Calculated properties

We ran r²SCAN+D3(BJ)-ATM on the (0001) surface of Ti2Pd2Sn (R-3m) (9.5 Å film) and found that its surface energy is 2.07 J/m2.
When In3NAsSb(010) surface (Cm) (slab thickness = 4.1 Å) is calculated with PET-OMat-S (machine-learned potential), the surface energy is 0.29 J/m2.
When Co3PtNi3(0001) surface (P63/m) (slab thickness = 4.1 Å) is calculated with HSE06 hybrid DFT (remark: doubtful: it includes the strain energy of another functional's geometry), the surface energy is 1.47 J/m2.
We ran r²SCAN+SOC on MgIr2Zn6(11-20) surface (R-3m) (slab thickness = 14.6 Å) (remark: doubtful: it includes the strain energy of another functional's geometry) and found that its surface energy is 1.16 J/m2.
We ran vdW-DF2 on the (111) surface of Nb (Fd-3m) (11.0 Å film) (remark: doubtful: it includes the strain energy of another functional's geometry) and found that its surface energy is 2.04 J/m2. Experiment gives Nb (Im-3m) a mean surface energy of 2.1 J/m² (high temperature, near melting point).
When rock-salt GaTe(110) surface (Fm-3m) (slab thickness = 10.2 Å) is calculated with r2SCAN meta-GGA, the surface energy is 0.41 J/m2.
We ran r²SCAN+D3(BJ)-ATM on Sr2ZnPAs(110) surface (Cmc21) (slab thickness = 4.1 Å) and found that its surface energy is 0.82 J/m2.
We ran MS2 on YScN2(001) surface (I41/amd) (slab thickness = 9.3 Å) (remark: doubtful: it includes the strain energy of another functional's geometry) and found that its surface energy is 1.21 J/m2.